First-principles data

When the gas-phase dissociation W(CO)2(PH3)⁻ → W(CO)(PH3)⁻ + CO is calculated with ωB97M-V//ωB97X-D3(BJ) (remark: not checked against measurements; spin-contaminated), the D(0 K) is 2.75 eV. We ran HSE on Ti/arsenene (adatom on a free-standing β-phase monolayer) and found that its thermodynamically stable charge state with the Fermi level at mid-gap is 0.00 e, its maximum stable charge state is 1 e and its most negative stable charge state is -1 e. When a vacuum-separated ZrO2 (001) slab containing 6 cation planes and constructed from the tetragonal structure (space group P42/nmc) (indexed on a 3.6 × 3.6 × 5.2 Å cell, with 1 × (O replaced by 2 Cl) on each face per 26 Å² cell) is calculated with r2SCAN+rVV10 (remark: not checked against measurements; it may have no barrier to the lower form; only metastable), the interlayer separation Δz between cation planes 1 and 2 (plane 1 at the surface, two-face average) is 2.524 Å, the interlayer separation Δz between cation planes 2 and 3 (plane 1 at the surface, two-face average) is 2.606 Å and the interlayer separation Δz between cation planes 3 and 4 (plane 1 at the surface, two-face average) is 2.587 Å. We ran LDA on r2SCAN+rVV10 geometries on a N-site vacancy defect within a 180° ferroelectric domain wall lying in the (21-30) plane of wurtzite AlN (an IDB* with a kink every 2½ cells, whose step moves those kinks, at -2% biaxial strain across the polar axis, charge +1, one defect per 81 Å² of wall) (remark: not checked against measurements; uncorrected for its images' field, which can attract the wall) and found that its defect-to-DW binding energy (positive means attraction) is 0.264 eV and its absolute energy difference between the two domains is 0.000 eV. We ran r2SCAN+rVV10 on AlMe2Cl adsorbed on Si(100)-(2×1), with one Cl on each dimer atom (coverage 0.85 per nm², intact) (remark: at best metastable, as a reacted form is lower in r2SCAN+rVV10) and found that its minimum Al-Cl distance between adsorbate Al and surface Cl is 2.84 Å and its largest adsorption-induced change in Al-Cl bond length is 0.012 Å. We ran HSE06 on r2SCAN geometries on a Ga atom (bonded to 4 O; 3.39 Å from the defect) at an O vacancy holding two H (charge +2; as one H on metal and a hydroxyl; the missing O was bonded to 4 In; nearest metals In at 2.1 Å, In at 2.3 Å, In at 2.6 Å, In at 2.6 Å and In at 3.3 Å) in amorphous multicomponent oxide with In, Ga and Zn cations in a mole ratio of 4:2:3 (remark: such values missed their lab check; a learned potential made the glass) and found that its nuclear quadrupole coupling constant C_Q of ⁷¹Ga is 15.9 MHz. We ran r2SCAN + SOC + Boltzmann transport with a constant mean free path on MoSi2-type Ti2Pd (space group I4/mmm) (r2SCAN structure) (remark: the same calculation in r2SCAN missed its lab check) and found that its 1/(e·abs(mean RH)) at 295 K is 19.2 ×10²² cm⁻³ and its Hall mobility per nm of mean free path at 295 K is 0.291 cm² V⁻¹ s⁻¹. When the reaction C6H6 → C6H5* + H* (by C-H scission) on bare Mo(110) (1.12 nm² cell) is calculated with RPBE//r2SCAN+rVV10 (remark: r2SCAN+rVV10 missed its lab check on barriers), the Ea from the adsorbed state is 0.91 eV and the TS energy relative to separated reactants is -0.02 eV. When the loss of H⁺ from [WO(O2)2(OH)(H2O)]⁻ to give [WO(O2)2(OH)2]²⁻ in aqueous solution (ligand, in any protonation state: peroxide) is calculated with r2SCAN-D4/SMD//B3LYP-D4 with no outer waters and a literature proton hydration energy (remark: the same calculation in ωB97M-V/SMD missed its lab check; the method's mean absolute error on like measurements is 4.0 log units), the pK_a at 25 °C is 13.7. When the aqueous cleavage of the Ge-Ge bond of Ge(GeH3)(OH)2-GeH3 (a cluster model of germanium) by HF with acetic acid (3 further explicit waters, etchant at 1 mol/L, its parts already together, associative path) is calculated with ωB97M-V/SMD//B3LYP-D4 (remark: this method missed its lab check), the electronic energy of the reactant complex relative to the isolated reactants is -49.6 kJ mol⁻¹, the E_elec rel. to isolated reactants (TS1, Ge-F formation, 2 × H transfer) is -2.5 kJ mol⁻¹, the electronic energy of the first intermediate (adduct) relative to the separated reactants is -58.1 kJ mol⁻¹, the electronic energy of the second transition state relative to the separated reactants (Ge-Ge breaks and H transfer) is 73.8 kJ/mol, the INT2 electronic energy relative to infinitely separated reactants (bond broken, new substituent on the central atom) is 61.9 kJ mol⁻¹ and the electronic energy of TS3 (2 H transfers) relative to the separated reactants is 72.1 kJ mol⁻¹. We ran rev-vdW-DF2 on Ti_Se in free-standing monolayer 2H-MoSe2 (remark: such values missed their lab check) and found that its trap level Et − Ev (+/0) is -0.01 eV, its trap depth Ec − Et (+/0) is 1.50 eV and its absolute (+1/0) transition level (vacuum level = 0) is -5.54 eV. When an O atom (bonded to 2 Ga and 1 Zn; 3.16 Å from the defect) at an O vacancy (charge 0; the missing O was bonded to 1 In and 3 Zn; nearest metals In at 1.4 Å, Zn at 1.7 Å, Zn at 2.1 Å, Zn at 2.4 Å and Ga at 3.7 Å) in a-InGaZnO4 (cooling rate 270 K/ps) is calculated with LAK on r2SCAN geometries (remark: such values missed their lab check; a learned potential made the glass; the sign means little, as η is near 1), the nuclear quadrupole coupling constant C_Q of ¹⁷O is -2.34 MHz.